First-principles data

| Crystal | Case | Method | Remark | Average magnitude of the ⁶⁷Zn quadrupole coupling constant C_Q over all Zn atoms [MHz] | Average magnitude of C_Q(⁶⁷Zn) for the 21 Zn atoms bonded to 4 O [MHz] |
|---|---|---|---|---|---|
| amorphous InGaZnO₄ with a low mass density of 5.24 g cm⁻³ | 24 Zn atoms, defect-free, melt-quenched sample 4 | HSE06 on r²SCAN geometries | such values missed their lab check; a learned potential made the glass | 25.3 | 22.5 |